{"formula": "Ag2HgSiSe3Te", "sg": "Cm", "case": "(010) biaxial strain, ε = +1.5%", "xc": "hybrid DFT (HSE06)", "longest Se bond length in the first coordination shell [angstrom]": 2.757, "ε_⊥ (normal to the (010) plane) [%]": -1.441}
{"formula": "Pb5SnS5Se", "sg": "Pm", "case": "uniaxial strain ∥ [100]: +2%", "xc": "hybrid DFT (HSE06)", "longest Se bond length in the first coordination shell [angstrom]": 3.167}
{"formula": "H3Se2", "sg": "P1", "case": "at 4 GPa", "xc": "HSE06+D3", "longest Se bond length in the first coordination shell [angstrom]": 1.496, "ΔV/V_0 [%]": -27.58}
{"formula": "TiSeS4", "sg": "P2/m", "case": "-1.2% biaxial strain in the (100) plane", "xc": "HSE06+D3", "longest Se bond length in the first coordination shell [angstrom]": 2.447, "ε_⊥ (normal to the (100) plane) [%]": 0.644}
{"formula": "HgZn4SeTe4", "sg": "Cm", "case": "at 6 GPa", "xc": "hybrid DFT (HSE06)", "longest Se bond length in the first coordination shell [angstrom]": 2.449, "ΔV/V_0 [%]": -9.489}
{"formula": "SeO3", "sg": "Cmcm", "case": "at 1 GPa", "xc": "HSE06+D3", "longest Se bond length in the first coordination shell [angstrom]": 1.597, "ΔV/V_0 [%]": -11.81}
{"formula": "ordered MgSe0.125Te0.875", "sg": "Fmm2", "xc": "hybrid DFT (HSE06)", "longest Se bond length in the first coordination shell [angstrom]": 2.614}
{"formula": "Ta2Se3", "sg": "P2_1/m", "case": "uniaxial strain ∥ [100]: +1.5%", "xc": "DFT (r2SCAN)", "longest Se bond length in the first coordination shell [angstrom]": 3.163}
{"formula": "PbCd4Se5", "sg": "Imm2", "case": "uniaxial strain ∥ [001]: -1.5%", "xc": "hybrid DFT (HSE06)", "longest Se bond length in the first coordination shell [angstrom]": 2.989, "⟨ε_⊥⟩ [%]": 0.650}
{"formula": "SbSeI", "sg": "Pnma", "case": "(001) biaxial strain, ε = +2.25%", "xc": "r2SCAN+D3(BJ)", "longest Se bond length in the first coordination shell [angstrom]": 2.826, "ε_⊥ (normal to the (001) plane) [%]": -1.910}
{"formula": "V3Se4", "sg": "P-1", "case": "uniaxial strain ∥ [100]: +1.5%", "xc": "DFT (PBEsol)", "longest Se bond length in the first coordination shell [angstrom]": 2.703, "⟨ε_⊥⟩ [%]": -0.305}
{"formula": "Sc2S2Se", "sg": "Immm", "xc": "hybrid DFT (HSE06)", "longest Se bond length in the first coordination shell [angstrom]": 2.698}
{"formula": "ZnV2Se4", "sg": "C2/m", "case": "+0.5% biaxial strain in the (001) plane", "xc": "DFT (r2SCAN)", "longest Se bond length in the first coordination shell [angstrom]": 2.776, "ε_⊥ (normal to the (001) plane) [%]": -0.341}
{"formula": "C2N2Se3", "sg": "Pnma", "case": "at 3 GPa", "xc": "r2SCAN+D3(BJ)", "longest Se bond length in the first coordination shell [angstrom]": 2.344, "ΔV/V_0 [%]": -13.44}
{"formula": "Zn4TeSSe2", "sg": "Cm", "case": "+1.2% uniaxial strain along [010]", "xc": "DFT (r2SCAN)", "longest Se bond length in the first coordination shell [angstrom]": 2.509, "⟨ε_⊥⟩ [%]": -0.341}
{"formula": "NiSbSe4", "sg": "C2/m", "case": "at 1 GPa", "xc": "r2SCAN+rVV10", "longest Se bond length in the first coordination shell [angstrom]": 2.438, "ΔV/V_0 [%]": -2.511}
{"formula": "Se2S", "sg": "P2_1", "xc": "HSE06+D3", "remark": "doubtful: two programs disagree under rev-vdW-DF2", "longest Se bond length in the first coordination shell [angstrom]": 2.346}
{"formula": "Mg2Ge2Se3Te3", "sg": "Cm", "case": "(001) biaxial strain, ε = -1%", "xc": "r2SCAN+rVV10", "longest Se bond length in the first coordination shell [angstrom]": 3.427, "ε_⊥ (normal to the (001) plane) [%]": 1.589}
{"formula": "IrSeBr", "sg": "Pmmn", "case": "at 1 GPa", "xc": "r2SCAN+D3(BJ)", "longest Se bond length in the first coordination shell [angstrom]": 2.491, "ΔV/V_0 [%]": -3.191}
{"formula": "In3GaTe3Se", "sg": "Cm", "case": "uniaxial strain ∥ [010]: +1.5%", "xc": "DFT (r2SCAN)", "longest Se bond length in the first coordination shell [angstrom]": 3.015, "⟨ε_⊥⟩ [%]": -0.507}
{"formula": "Cu2MnSiS3Se", "sg": "Cm", "case": "at 7.5 GPa", "xc": "hybrid DFT (HSE06)", "longest Se bond length in the first coordination shell [angstrom]": 2.495, "ΔV/V_0 [%]": -8.138}
{"formula": "MoSe2", "sg": "C2/m", "case": "at 0.5 GPa", "xc": "r2SCAN+rVV10", "longest Se bond length in the first coordination shell [angstrom]": 2.635, "ΔV/V_0 [%]": -1.475}
{"formula": "Hf2VS2Se4", "sg": "Cm", "case": "(001) biaxial strain, ε = -1%", "xc": "r2SCAN+D3(BJ)", "longest Se bond length in the first coordination shell [angstrom]": 2.698, "ε_⊥ (normal to the (001) plane) [%]": 0.878}
{"formula": "Ge7Se6Te", "sg": "C2/m", "case": "at 3 GPa", "xc": "DFT (r2SCAN)", "longest Se bond length in the first coordination shell [angstrom]": 2.831, "ΔV/V_0 [%]": -4.545}
{"formula": "CoSe2", "sg": "C2/m", "case": "at 9 GPa", "xc": "DFT (r2SCAN)", "longest Se bond length in the first coordination shell [angstrom]": 2.506, "ΔV/V_0 [%]": -7.281}
{"formula": "Mg2Pb5S5Se2", "sg": "Cm", "case": "uniaxial strain ∥ [010]: -2%", "xc": "DFT (r2SCAN)", "longest Se bond length in the first coordination shell [angstrom]": 3.247, "⟨ε_⊥⟩ [%]": 0.596}
{"formula": "ordered GeS0.25Se0.75", "sg": "Pm", "case": "uniaxial strain ∥ [010]: -2%", "xc": "r2SCAN+rVV10", "longest Se bond length in the first coordination shell [angstrom]": 2.576, "⟨ε_⊥⟩ [%]": 1.055}